Computed values

## reaction Ru(C6H6)(chd)* + O* → Ru(cyclo[CH2CHCHCHCHCH])(C6H6)* + OH* on Ru(0001) precovered with 5.0 O per nm², 1.59 nm² cell, chd: 1,3-cyclohexadiene
optB88-vdW//rev-vdW-DF2 results
remark: the same calculation in rev-vdW-DF2 missed its lab check on clean surfaces' barriers
activation energy relative to the separately adsorbed reactants: 1.54 eV

## the reaction N2H4* + Br* → NH2NH* + HBr* on Mo(111)
optB88-vdW//rev-vdW-DF2 results
remark: the same calculation in rev-vdW-DF2 missed its lab check
activation energy relative to the separately adsorbed reactants: 1.55 eV